First-principles data

| formula | system | theory | remark | energy of solution of rock-salt SrO with formation of monoclinic HfO2 [eV per Sr] | absolute value of the change in the vacuum potential jump on dopant incorporation [eV] |
|---|---|---|---|---|---|
| Pca2_1 Hf0.5Zr0.5O2 (010) slab in vacuum (6 cation layers) | polar axis c, Hf and Zr in alternate planes, 2×1 cell, bare, doped with 1 Sr for Hf and 1 O vacancy per 53 Å² cell, dopants in the middle layers | LDA on r²SCAN+rVV10 geometries | not checked against measurements; includes a lasting rearrangement of the host; includes a rearrangement of a face | -0.136 | 1.16 |